Simulation summary

Si2Ti (space group I4/mmm), (213) surface plane
functional: r2SCAN
surface energy per unit area: 1.17 J m⁻²

Al5NiO9 (space group Cc), (001) surface plane
functional: r²SCAN+U
remark: may be polar
surface energy per unit area: 1.82 J m⁻²